formula & system & theory & remark & energy referenced to the polar Pca21 film [meV per formula unit] \\
\hline
antipolar orthorhombic (Pbca) ZrO2 with N on 3.12% of the anion sites and compensating vacancies on 1.56% of the O sites & clamped to the polar phase's (001) plane at -2% biaxial strain, in its own lowest orientation, Zr32O61N2 cell & r2SCAN+rVV10 & not checked against measurements & -42.6 \\
O-deficient antipolar orthorhombic (Pbca) ZrO$_2$ with 1.56% of the O sites vacant, uncompensated & epitaxially constrained to the polar phase's +2% biaxially strained (111) plane, in its own most stable orientation, Zr$_{32}$O$_{63}$ cell & HSE06 on r2SCAN+rVV10 geometries & not checked against measurements & 3.9 \\
In-doped polar orthorhombic ZrO$_2$ (Pca2₁) with In on 6.25% of cation sites and charge-compensating vacancies on 1.56% of O sites & epitaxially strained to the (001) plane of the polar phase at 0% biaxial strain, in its own lowest-energy orientation, single Zr$_{30}$In$_2$O$_{63}$ SQS & DFT (PBEsol) & not checked against measurements & 0.0 \\
Gd-doped m-HfO$_2$ (P21/c), 12.5 cat% Gd, with 3.12% compensating O vacancies & epitaxially strained to the (111) plane of the polar phase at +2% biaxial strain, in its own lowest-energy orientation, single Hf$_{28}$Gd$_4$O$_{62}$ SQS & DFT (LDA) & not checked against measurements & 11.8 \\
Ba-doped m-Hf$_{0.5}$Zr$_{0.5}$O$_2$ (P21/c), 6.25 cat% Ba, with 3.12% compensating O vacancies & epitaxially strained to the (001) plane of the polar phase at +2% biaxial strain, in its own lowest-energy orientation, single Hf$_{15}$Zr$_{15}$Ba$_2$O$_{62}$ SQS & r2SCAN+rVV10 & not checked against measurements & -23.2 \\
Be-doped polar orthorhombic Hf$_{0.5}$Zr$_{0.5}$O$_2$ (Pca2₁) with Be on 3.12% of cation sites and charge-compensating vacancies on 1.56% of O sites & epitaxially strained to the (111) plane of the polar phase at -2% biaxial strain, in its own lowest-energy orientation, single Zr$_{16}$Hf$_{15}$BeO$_{63}$ SQS & DFT (r2SCAN) & not checked against measurements & 0.0 \\
polar orthorhombic (Pca21) Hf$_{0.5}$Zr$_{0.5}$O$_2$ with Ce on 6.25% of the cation sites & epitaxially strained to the (001) plane of the polar phase at +3% biaxial strain, in its own lowest-energy orientation, single Hf$_{15}$Zr$_{15}$Ce$_2$O$_{64}$ SQS & HSE06 on r2SCAN+rVV10 geometries & not checked against measurements & -20.9 \\
Ba-doped m-Hf$_{0.5}$Zr$_{0.5}$O$_2$ (P21/c), 3.12 cat% Ba, with 1.56% compensating O vacancies & epitaxially strained to the (001) plane of the polar phase at +1% biaxial strain, in its own lowest-energy orientation, single Zr$_{16}$Hf$_{15}$BaO$_{63}$ SQS & r2SCAN+rVV10 & not checked against measurements & -22.9 \\
monoclinic (P21/c) HfO2 with Er on 6.25% of the cation sites and compensating vacancies on 1.56% of the O sites & clamped to the polar phase's (001) plane at -2% biaxial strain, in its own lowest orientation, one quasi-random Hf30Er2O63 cell & DFT (r2SCAN) & not checked against measurements & -36.1 \\
polar orthorhombic (Pca21) Hf0.5Zr0.5O2 with Ga on 12.5% of the cation sites and compensating vacancies on 3.12% of the O sites & clamped to the polar phase's (111) plane at +2% biaxial strain, in its own lowest orientation, one quasi-random Hf14Zr14Ga4O62 cell & DFT (LDA) & not checked against measurements; the polar phase is strongly distorted; the best-oriented polar phase is strongly distorted & -1.6 \\
antipolar orthorhombic (Pbca) HfO$_2$ doped with 6.25 cat.% In, charge-compensated by oxygen vacancies on 1.56% of the O sites & epitaxially strained to the (111) plane of the polar phase at -2% biaxial strain, in its own lowest-energy orientation, single Hf$_{30}$In$_2$O$_{63}$ SQS & DFT (PBEsol) & not checked against measurements & -10.0 \\
La- and Ta-codoped o-HfO$_2$ (Pca2₁), La at 6.25% and Ta at 6.25% of the cation sublattice & epitaxially strained to the (001) plane of the polar phase at 0% biaxial strain, in its own lowest-energy orientation, single Hf$_{28}$La$_2$Ta$_2$O$_{64}$ SQS & DFT (r2SCAN) & not checked against measurements & 0.0 \\
antipolar orthorhombic (Pbca) HfO$_2$ doped with 6.25 cat.% Y, charge-compensated by oxygen vacancies on 1.56% of the O sites & epitaxially strained to the (001) plane of the polar phase at +2% biaxial strain, in its own lowest-energy orientation, single Hf$_{30}$Y$_2$O$_{63}$ SQS & HSE06 on r2SCAN+rVV10 geometries & not checked against measurements & -12.7 \\
antipolar orthorhombic (Pbca) Hf0.5Zr0.5O2 with Ca on 6.25% of the cation sites and compensating vacancies on 3.12% of the O sites & clamped to the polar phase's (001) plane at +2% biaxial strain, in its own lowest orientation, one quasi-random Hf15Zr15Ca2O62 cell & HSE06 on r2SCAN+rVV10 geometries & not checked against measurements & -23.2 \\
Nd-doped polar orthorhombic ZrO$_2$ (Pca2₁) with Nd on 6.25% of cation sites and charge-compensating vacancies on 1.56% of O sites & epitaxially strained to the (111) plane of the polar phase at -2% biaxial strain, in its own lowest-energy orientation, single Zr$_{30}$Nd$_2$O$_{63}$ SQS & HSE06 on r2SCAN+rVV10 geometries & not checked against measurements & -0.6 \\
P21/c-Hf$_{0.5}$Zr$_{0.5}$O$_2$ & epitaxially strained to the (101) plane of the polar phase at +3% biaxial strain, in its own lowest-energy orientation, single Hf$_{16}$Zr$_{16}$O$_{64}$ SQS & DFT (PBEsol) & not checked against measurements & -59.7 \\
monoclinic (P21/c) Hf0.5Zr0.5O2 with Gd on 12.5% of the cation sites and compensating vacancies on 3.12% of the O sites & clamped to the polar phase's (001) plane at 0% biaxial strain, in its own lowest orientation, one quasi-random Hf14Zr14Gd4O62 cell & DFT (LDA) & not checked against measurements & -6.8 \\
antipolar Pbca-HfO$_2$ with 6.25% of the host cations replaced by yttrium and 6.25% by tantalum & epitaxially strained to the (001) plane of the polar phase at -2% biaxial strain, in its own lowest-energy orientation, single Hf$_{28}$Y$_2$Ta$_2$O$_{64}$ SQS & HSE06 on r2SCAN+rVV10 geometries & not checked against measurements & -52.7 \\
Sc-doped m-HfO$_2$ (P21/c), 12.5 cat% Sc, with 3.12% compensating O vacancies & epitaxially strained to the (001) plane of the polar phase at 0% biaxial strain, in its own lowest-energy orientation, single Hf$_{28}$Sc$_4$O$_{62}$ SQS & r2SCAN+rVV10 & not checked against measurements & -33.6 \\
non-polar orthorhombic (Pbcn) HfO2 with Sc on 6.25% of the cation sites and compensating vacancies on 1.56% of the O sites & clamped to the polar phase's (001) plane at -2% biaxial strain, in its own lowest orientation, one quasi-random Hf30Sc2O63 cell & HSE06 on r2SCAN+rVV10 geometries & not checked against measurements & -19.8 \\
polar orthorhombic (Pca21) Hf$_{0.5}$Zr$_{0.5}$O$_2$ with Sn on 6.25% of the cation sites & epitaxially strained to the (001) plane of the polar phase at 0% biaxial strain, in its own lowest-energy orientation, single Hf$_{15}$Zr$_{15}$Sn$_2$O$_{64}$ SQS & HSE06 on r2SCAN+rVV10 geometries & not checked against measurements & 0.0 \\
polar orthorhombic (Pca21) ZrO$_2$ with Ce on 12.5% of the cation sites & epitaxially strained to the (001) plane of the polar phase at +2% biaxial strain, in its own lowest-energy orientation, single Zr$_{28}$Ce$_4$O$_{64}$ SQS & HSE06 on r2SCAN+rVV10 geometries & not checked against measurements & -13.1 \\
La-doped, O-deficient tetragonal ZrO$_2$ (P42/nmc) with La on 6.25% of cation sites and compensating vacancies on 1.56% of O sites & epitaxially strained to the (111) plane of the polar phase at -2% biaxial strain, in its own lowest-energy orientation, single Zr$_{30}$La$_2$O$_{63}$ SQS & r2SCAN+rVV10 & this method missed its lab check & -25.6 \\
Sr-doped polar orthorhombic Hf$_{0.5}$Zr$_{0.5}$O$_2$ (Pca2₁) with Sr on 3.12% of cation sites and charge-compensating vacancies on 1.56% of O sites & epitaxially strained to the (111) plane of the polar phase at +1% biaxial strain, in its own lowest-energy orientation, single Zr$_{16}$Hf$_{15}$SrO$_{63}$ SQS & DFT (r2SCAN) & not checked against measurements & 0.0 \\